B20 NiSi (P213), (001) surface, 8.9 Å film by DFT (LDA) (remark: doubtful: the average over energy may be far from the value at the Fermi level itself, and can even change the other way) -> density of states within about 0.2 eV of the Fermi energy 0.339 states/eV per atom
orthorhombic CoTe$_{2}$ (Pnnm, #58) by DFT (LDA) -> density of states within about 0.2 eV of the Fermi energy 0.841 states/eV per atom
SnHfTe₃S (No. 6), freestanding sheet, thickness of 2 layers by PBE+D3(BJ) (remark: doubtful) -> density of states within about 0.2 eV of the Fermi energy 0.248 states/eV per atom
Ru, (111) surface slab, thickness ~13 Å, Ni replacing the outermost Ru atoms by DFT (PBEsol) -> density of states within about 0.2 eV of the Fermi energy 1.479 states/eV per atom
WGeSi (I4mm) by rSCAN -> density of states within about 0.2 eV of the Fermi energy 0.112 states/eV per atom
inverse Heusler RuMn$_{2}$Si (F$\bar{4}$3m, #216) by DFT (PBEsol) (remark: doubtful) -> density of states within about 0.2 eV of the Fermi energy 0.326 states/eV per atom, Fermi velocity averaged over the Fermi surface 2.326 10⁵ m/s, electron spin polarization in an energy window around E$_{F}$ 85.97 %, maximum local spin moment 2.569 Bohr magnetons
LuReNiAl (F-43m), (110) surface, 8.9 Å film by vdW-DF -> density of states within about 0.2 eV of the Fermi energy 1.006 states/eV per atom
gray tin (Sn), (111)-oriented surface, H-terminated 15.1 Å slab by DFT (PBEsol) (remark: doubtful) -> density of states within about 0.2 eV of the Fermi energy 0.026 states/eV per atom
TiAl3-type InPd$_{3}$ (100) (I4/mmm, #139), t$_{film}$ = 8.2 Å by DFT (PBE) -> density of states within about 0.2 eV of the Fermi energy 0.556 states/eV per atom
tetragonal AlFe$_{6}$AsN$_{2}$ (100) (I$\bar{4}$2m, #121), t$_{film}$ = 7.8 Å by DFT (PBEsol) -> density of states within about 0.2 eV of the Fermi energy 0.989 states/eV per atom, electron spin polarization in an energy window around E$_{F}$ -36.00 %, maximum local spin moment 2.204 Bohr magnetons
trigonal Ti$_{2}$ZrN$_{3}$ (10$\bar{1}$0) (P$\bar{3}$m1, #164), t$_{film}$ = 8.0 Å by r2SCAN+rVV10 -> density of states within about 0.2 eV of the Fermi energy 0.448 states/eV per atom
Ga$_{2}$Y, (11$\bar{2}$0) surface slab, thickness ~13 Å, Li replacing the outermost Ga atoms by DFT (PBE) -> density of states within about 0.2 eV of the Fermi energy 0.828 states/eV per atom
Zr, (0001) film, about 8 Å thick, with Ta for the outermost Zr by revPBE -> density of states within about 0.2 eV of the Fermi energy 1.632 states/eV per atom
PdAu, (11-20) film, about 8 Å thick, with Cu for the outermost Au by DFT (PBE) -> density of states within about 0.2 eV of the Fermi energy 0.878 states/eV per atom
tetragonal Co$_{3}$IrRu (110) (I4mm, #107), t$_{film}$ = 5.5 Å by DFT (PBEsol) -> density of states within about 0.2 eV of the Fermi energy 1.643 states/eV per atom, electron spin polarization in an energy window around E$_{F}$ -35.12 %, maximum local spin moment 1.774 Bohr magnetons
tetragonal Co$_{2}$B (101) (I4/mcm, #140), t$_{film}$ = 6.4 Å by DFT (PBEsol) -> density of states within about 0.2 eV of the Fermi energy 1.227 states/eV per atom, electron spin polarization in an energy window around E$_{F}$ -60.92 %, maximum local spin moment 1.290 Bohr magnetons